Crystal	Method	Remark	Dielectric layer mass density [g/cm^3]	High-frequency dielectric constant of the insulator
amorphous Sc0.8B0.2O1.5 on 4H-SiC	r²SCAN	a learned potential made the glass	3.402	3.839
amorphous Ti1O1.22N0.52 on GaN	r²SCAN	a learned potential made the glass	3.604	6.176
Nb2Si2O9 gate dielectric on Ge	r²SCAN	a learned potential made the glass; this method failed its lab check	3.014	2.962
CaO gate dielectric on GaN	r²SCAN	a learned potential made the glass	2.974	3.377
Sr0.6Sc0.4O1.2 gate dielectric on 4H-SiC	r²SCAN	a learned potential made the glass	4.047	3.456
Al0.9Si0.1O1.55 gate dielectric on GaN	r²SCAN	a learned potential made the glass	2.859	2.587
Sr0.7Hf0.3O1.3 gate dielectric on Si	r²SCAN	a learned potential made the glass; this method failed its lab check	5.565	3.302
Al0.6Sc0.4O1.5 gate dielectric on GaN	r²SCAN	a learned potential made the glass	3.272	3.285
Hf2Nb2O9 gate dielectric on GaN	r²SCAN	a learned potential made the glass	6.002	4.048
amorphous Ti0.7Sc0.3O1.59N0.18 on monolayer MoS2	r²SCAN	a learned potential made the glass; this method failed its lab check	3.625	5.127
amorphous Sc0.6Al0.4O1.5 on 4H-SiC	r²SCAN	a learned potential made the glass	3.443	3.622
Sr0.7Ga0.3O1.15 gate dielectric on GaN	r²SCAN	a learned potential made the glass	4.501	3.197
amorphous Sc0.8Ba0.2O1.4 on GaN	r²SCAN	a learned potential made the glass	3.950	3.772
amorphous Sc0.8Zr0.2O1.6 on monolayer WSe2	r²SCAN	a learned potential made the glass; this method failed its lab check	4.080	4.300
Al0.8Sm0.2O1.5 gate dielectric on 4H-SiC	r²SCAN	a learned potential made the glass	4.038	2.965
amorphous Al0.7Si0.3O1.65 on GaN	r²SCAN	a learned potential made the glass	2.523	2.377